Computed values

Formula, Space group, Functional, Remark, Formation enthalpy [eV/atom]
Ag₂Zn₄AlSi, "P6̄m2, hexagonal", DFT-LDA, doubtful: it includes the strain energy of another functional's geometry, 0.17
Cs₂CaCl₂I₂, "I4/mmm, tetragonal", DFT-LDA, doubtful: it includes the strain energy of another functional's geometry, -2.20
SrMo₂Si₂C, "P4/mmm, tetragonal", GGA-PBEsol, -, -0.34
RbNbTe₃, "Cmc2₁, orthorhombic", DFT-LDA, doubtful: it includes the strain energy of another functional's geometry, -0.61
AgAl₄, "I4/mmm, tetragonal", PET-OMAD-S (machine-learned potential), -, -0.03
BaIn₂Sb, "P4mm, tetragonal", HSE, -, -0.58
SrMg₂PtCd, "I4mm, tetragonal", PET-OMat-S (machine-learned potential), -, -0.51
PbSbO₂Br, "Cmcm, orthorhombic", r²SCAN, -, -1.39